DFT results

We ran PET-OMat-S (machine-learned potential) on In3AlAs3Bi [Amm2] and found that its bulk elastic modulus is 45 GPa. When In2Te5 [I4/m] is calculated with GGA-PBEsol, the bulk elastic modulus is 20 GPa. We ran PET-OMAD-S (machine-learned potential) on ordered Cd0.5Zn0.5Se [P3m1] and found that its bulk elastic modulus is 55 GPa. When Pb2AlTaO6 [P4/mmm] is calculated with SevenNet-l3i5 (machine-learned potential), the bulk elastic modulus is 171 GPa. When Ag [Fm-3m] is calculated with GFN1-xTB (tight binding), the bulk elastic modulus is 113 GPa. In experiments on it, the bulk modulus is 100 GPa (approximate value). When trigonal Te [P3221] is calculated with AM05, the bulk elastic modulus is 31 GPa. In the lab, Te (P3221) shows a bulk modulus of 23 GPa (298 K, isothermal). We ran GGA-PBEsol on Ba2LaNbO6 [C2/m] and found that its bulk elastic modulus is 130 GPa. When rock-salt SnS [Fm-3m] is calculated with PET-OMat-S (machine-learned potential), the bulk elastic modulus is 53 GPa. Experiment gives SnS (alpha) a bulk modulus of 36.6 GPa.